gas-phase ligand exchange Ni(acac)2 + SiCl4 → Ni(acac)Cl + SiCl3OC(CH3)(CHC(CH3)(O)), acac: acetylacetonate | ωB97X-D3(BJ) (remark: a ground state's spin is unsure) | R_Ni–O (reacting bond in reactant 1): 1.93 Å | MBO of the reacting Ni–O bond in reactant 1: 1.03 | Ni Hirshfeld charge (first reactant): 0.42 e
a-InGaZnO4 (cooling rate 270 K/ps), Ga atom (neighbours O at 1.83, 1.85, 1.85 and 1.87 Å; nearest metal Ga at 3.02 Å; 2.35 Å from the defect) at interstitial H (charge +1; as a hydroxyl; nearest metals Ga at 2.4 Å, Zn at 2.5 Å, Ga at 3.2 Å, Ga at 3.3 Å and In at 3.4 Å) | DFT-r2SCAN (remark: such values missed their lab check; a learned potential made the glass) | nuclear quadrupole coupling constant C_Q of ⁷¹Ga: -13.0 MHz | η_Q: 0.78